{"formula": "wurtzite ZnO", "case": "Se replacing O (Se_O), most stable configuration of each charge state", "xc": "HSE", "remark": "it may have changed its form; not checked against measurements", "thermodynamic transition level (+2/+1) relative to the valence band maximum, uniaxial stress along [100] giving -1% strain, energetically preferred orientation [eV]": 0.309}